According to GGA-PBEsol, a neutral O vacancy (next to 2 Zr) in HfZrO4 (P-4m2) (under -1% of biaxial strain in the (001) plane, 24-atom cell) has a maximum host-atom displacement of 0.084 angstrom.
According to GGA-PBEsol, MgZnTe2 (R3m) has a formation energy from the elements of -0.59 eV/atom.
At the GGA-PBE level, In5AlPSb5 (P1) shows a calculated electronic band gap of 0.00 eV.
At the HSE level, the (010) surface of Al5InP6 (Cm) (17.6-Å-thick slab) shows a calculated minimum vertical band gap of 2.291 eV.
According to r²SCAN+D3(BJ), chlorine substituting for oxygen (Cl_O) in Ba2ZrTiO6 (Fm-3m) (substituted fraction x = 1/24) has a ΔE_sub of 4.02 eV.
According to PET-OMAD-S (machine-learned potential), the (010) surface of InGaN2 (Cm) (15.1-Å-thick slab) has a γ_surf of 1.55 J/m2.
At the GGA-PBE level, HfZrMo4 (F-43m) shows a cell parameter a of 7.586 angstrom.
At the SevenNet-l3i5 (machine-learned potential) level, Si3Sn2C (P321) shows a Hill shear modulus of 20.33 GPa, a Young's modulus (Voigt–Reuss–Hill average) of 55.18 GPa, a highest Γ-point phonon frequency of the simulation cell of 695.1 cm⁻¹, an energy of mixing ΔE_mix (reference states: SiSn and SiC, both in space group P-6m2) of 166.2 meV/atom, a polycrystalline Poisson's ratio ν (Hill average) of 0.357 and a polycrystalline longitudinal sound velocity of 4.553 km/s.
At the revPBE+D3(BJ) level, In4Te2SeS (Pm) shows a calculated minimum vertical band gap of 0.434 eV.
According to GGA-PBEsol, Nb2ZrSnO8 (I-42m) has a volumetric mass density of 6.722 g/cm³, an average nearest-neighbour interatomic distance of 2.066 angstrom, a cell parameter a of 5.023 angstrom, a lattice parameter c of 10.26 angstrom, an average nearest-neighbor distance around Zr (CN = 4) of 2.068 angstrom and an average nearest-neighbor distance around Sn (CN = 4) of 2.157 angstrom.
At the MACE-MPA-0 (machine-learned potential) level, NiZnSe2 (R-3m) shows an elastic constant C44 of 31.98 GPa, a polycrystalline Poisson's ratio ν (Hill average) of 0.332, a polycrystalline longitudinal sound velocity of 4.368 km/s, a polycrystalline transverse sound velocity of 2.191 km/s and a Debye temperature from elastic constants of 281.4 K.
According to HSE, Sc2InN3 (C2/m) has a calculated maximum bandgap in the neighbourhood of the Fermi energy of 2.083 eV and a calculated energy of the lowest unoccupied state relative to the highest occupied state of 2.083 eV.